DFT results

2H-MoS2 (P63/mmc) with 12.5% of the Mo atoms replaced by V (2.3×10²¹ cm⁻³), bulk layered crystal, periodic array of neutral dopants, at the undoped r2SCAN+rVV10 lattice, no spin-orbit coupling
functional: HSE06 on r²SCAN+rVV10 geometries
remark: this method missed its lab check
optical effective mass (undoped host with as many holes in rigid bands): 0.880 m_e
unscreened plasma energy (undoped host with as many holes in rigid bands): 1.90 eV

gas-phase dissociation Au(PMe3)⁺ → Au + PMe3⁺
functional: ωB97M-V//ωB97X-D3(BJ)
remark: not checked against measurements
dissociation energy at 0 K: 3.49 eV

the reaction Mo(PhEt)2* → Mo(cyclo[C(CHCH3)CHCHCHCHCH])(PhEt)* + H* on Mo(110) precovered with 9.1 O per nm², 1.75 nm² cell, PhEt: ethylbenzene
functional: r²SCAN+rVV10//rev-vdW-DF2
remark: the same calculation in rev-vdW-DF2 missed its lab check on clean surfaces' barriers
reverse activation barrier from the separately adsorbed products: 2.70 eV

zinc-blende BP, Ga replacing B (GaB), in the growth that favours it most, with chemical potentials relative to the elements of -0.35 eV for Ga and -0.26 eV for B
functional: r²SCAN with HSE06 band edges
remark: not checked against measurements
formation energy with Fermi level at valence band top (charge 0): 2.12 eV
formation energy with Fermi level in mid gap: 2.12 eV

the reaction CH3N(C)CH2* + O* → CH3N(C)CH* + OH* on Ru(0001)
functional: harmonic transition-state theory on rev-vdW-DF2
remark: this method missed its lab check on barriers
log10 of the forward rate constant in s⁻¹ (200 °C, per site at unit coverages): -2.2
log10 of the forward rate constant in s⁻¹ (300 °C, per site at unit coverages): 0.5
log10 of the forward rate constant in s⁻¹ (400 °C, per site at unit coverages): 2.4
log10 of the backward rate constant in s⁻¹ (300 °C, per site at unit coverages): 5.6

amorphous HfO2 (6.7 F nm⁻²), reaction Hf(C2H5)* + F* + C2H6(g) → Hf(C2H5)2* + HF(g) at a top Hf atom (originally bonded to 5 F and 1 O), 1.19 nm² cell
functional: ωB97M-V//r²SCAN+rVV10
remark: not checked against measurements; a state may be metastable; one patch of a glass that a learned potential made; the surface is metastable, as it has a lower form
reaction energy of the ligand's uptake: 2.64 eV

BSG (Si30B8O72, B:Si = 4:15), reaction Si-O + HF → Si-F + H-O of one molecule with one Si-O bond, at one 1.62 Å bond picked for a low transition state, with the attacked Si bonded to 4 O, and the leaving O to 2 Si at an angle of 130° to the bond
functional: rev-vdW-DF2 on r²SCAN+rVV10 geometries
remark: the same calculation in r2SCAN+rVV10 missed its lab check on reaction energies; the glass is a bond-switching model; the attacked bond doesn't fully break
reaction energy (from the free gas and the empty glass, negative if favourable): 0.21 eV

gaseous AsO(OH)2, name: dihydroxooxoarsenic
functional: ωB97M-V//ωB97X-D3(BJ)
change in the anion's energy on relaxing from the neutral's geometry: -0.72 eV